DFT results

Crystal	Space group	Case	Functional	Result
ordered Hf$_{0.5}$Zr$_{0.5}$MoN$_2$	Pmm2	-1% biaxial strain in the (001) plane	DFT-r2SCAN	longest distance from N to its first shell of neighbours 2.237 Å; strain normal to the (001) plane 0.615 %
C1 N1 Nb1 W1	Pmm2	-3% biaxial strain in the (010) plane	DFT-PBEsol	longest distance from N to its first shell of neighbours 2.183 Å; strain normal to the (010) plane 2.044 %
ordered Sc$_{0.25}$Al$_{0.75}$N	Cm	+1% biaxial strain in the (100) plane	DFT-r2SCAN	longest distance from N to its first shell of neighbours 2.138 Å; strain normal to the (100) plane -1.008 %
wurtzite-derived zinc silicon nitride	-	+2% biaxial strain in the (010) plane	DFT-PBE	longest distance from N to its first shell of neighbours 1.780 Å; strain normal to the (010) plane -1.246 %
ordered Hf$_{0.75}$Zr$_{0.25}$N	C2/m	-1% biaxial strain in the (010) plane	DFT-PBE	longest distance from N to its first shell of neighbours 2.308 Å; strain normal to the (010) plane 0.737 %
Mo5 N6 Ta1	C2/m	+2% biaxial strain in the (001) plane	DFT (LDA)	longest distance from N to its first shell of neighbours 2.206 Å; strain normal to the (001) plane -1.052 %
C3 Hf3 N4 Nb4	Cm	+0.5% uniaxial strain along [010]	DFT-r2SCAN	longest distance from N to its first shell of neighbours 2.359 Å; mean transverse strain -0.122 %
Ge1 N4 Si2	P2$_1$/m	+1% uniaxial strain along [001]	DFT-PBE	longest distance from N to its first shell of neighbours 1.865 Å; mean transverse strain -0.280 %
Al1 B2 N3	C2/m	at 1.5 GPa	r2SCAN+rVV10	longest distance from N to its first shell of neighbours 1.507 Å; change in volume -3.668 %
TaW3N4	Amm2	+2% biaxial strain in the (001) plane	DFT-PBE	longest distance from N to its first shell of neighbours 2.270 Å; strain normal to the (001) plane -1.298 %
ordered La$_4$N$_2$S$_{1.5}$Se$_{1.5}$	Pm	-1.5% biaxial strain in the (001) plane	DFT-PBEsol	longest distance from N to its first shell of neighbours 2.407 Å; strain normal to the (001) plane 1.240 %
orthorhombic magnesium silicon nitride	Pna2$_1$	-1.2% uniaxial strain along [010]	DFT-PBEsol	longest distance from N to its first shell of neighbours 1.761 Å; mean transverse strain 0.402 %
N8 Si5 Zr1	Pm	-1.6% biaxial strain in the (100) plane	DFT-PBE	longest distance from N to its first shell of neighbours 1.834 Å; strain normal to the (100) plane 1.319 %
ordered In$_{0.125}$Ga$_{0.125}$Al$_{0.75}$N	Pm	-1.2% uniaxial strain along [010]	DFT-PBEsol	longest distance from N to its first shell of neighbours 2.134 Å; mean transverse strain 0.298 %
Ge2 Mg1 N4 Pb1	Cm	at 2 GPa	DFT-PBE	longest distance from N to its first shell of neighbours 2.105 Å; change in volume -2.162 %
ordered MgGe$_{0.5}$Si$_{0.5}$N$_2$	Pc	+1.5% uniaxial strain along [100]	DFT (LDA)	longest distance from N to its first shell of neighbours 2.106 Å; mean transverse strain -0.320 %